Computed values

At the PBEsol ΔSCF on r²SCAN+rVV10 geometries level, a surface Ir atom (bonded to 9 Ir, and to N of the adsorbate; 0.1 Å above the adsorbate-free surface's top heavy atom) beside reacted SiH2(NMe2)2 (split into C4H12N2Si (on Ir) and 2 × H (on Ir)) on bare (111)-oriented iridium surface (coverage 0.98 per nm²) (remark: its lab check passed, but had no case like this; other products may be lower) shows an Ir 4f7/2 core-level binding energy (CLBE, Fermi-level reference, aligned to one measured peak) of 60.68 eV and an Ir 4f7/2 core-level shift with respect to the substrate line of -0.12 eV.